At the B2GP-PLYP-D3(BJ)//ωB97X-D3(BJ) level, the gas-phase ion-pair formation e⁻ + GeMe3(NC4H8) → GeMe3⁻ + NC4H8⁺ (rearranged) + e⁻ (ligand: pyrrolidino) (remark: not checked against measurements) shows an E_th (thermochemical, 0 K) of 7.31 eV.
According to r2SCAN-D4//ωB97X-D3(BJ), the gas-phase dissociative ionization e⁻ + SiH(NH2)2 → SiH(NH2)⁺ + NH2 + 2 e⁻ (remark: not checked against measurements) has an E_th (thermochemical, 0 K) of 11.13 eV.
At the B2GP-PLYP-D3(BJ)//ωB97X-D3(BJ) level, gas-phase CH3⁺ formation via e⁻ + C2H5Br → CH2Br + CH3⁺ + 2e⁻ (parent molecule: bromoethane) (remark: this method's mean absolute error is over its lab check's limit) shows an E_th (thermochemical, 0 K) of 13.51 eV.
At the CCSD(T)//ωB97X-D3(BJ) level, electron-impact dissociative attachment of WO2S gas forming WO2 and S⁻ (remark: not checked against measurements) shows an E_th (thermochemical, 0 K) of 2.37 eV.
According to PBE0-D3(BJ)//ωB97X-D3(BJ), the gas-phase ion-pair formation e⁻ + Mg(NMe2)(OH) → Mg(NMe2)⁺ + OH⁻ + e⁻ (remark: not checked against measurements; a ground state's spin is unsure) has an E_th (thermochemical, 0 K) of 9.60 eV.
At the ωB97M-V//ωB97X-D3(BJ) level, the gas-phase ion-pair formation e⁻ + AsH2I → AsHI⁺ + H⁻ + e⁻ (remark: not checked against measurements) shows an E_th (thermochemical, 0 K) of 10.66 eV.
At the ωB97M-V//ωB97X-D3(BJ) level, H⁺ fragment ion production via e⁻ + SiH2FCl → SiHFCl + H⁺ + 2e⁻ in the gas phase (remark: not checked against measurements) shows an E_th (thermochemical, 0 K) of 17.45 eV.
At the B2GP-PLYP-D3(BJ)//ωB97X-D3(BJ) level, the gas-phase dissociative electron attachment e⁻ + StBu → tBu + S⁻ (parent molecule: tert-butanethiyl radical) (remark: not checked against measurements) shows an E_th (thermochemical, 0 K) of 0.87 eV.